Simulation summary

[GW (G0W0@r²SCAN)] tetragonal Pb₄ZrTi₃O₁₂ (I4mm, No. 107): Z factor at the conduction band edge = 0.74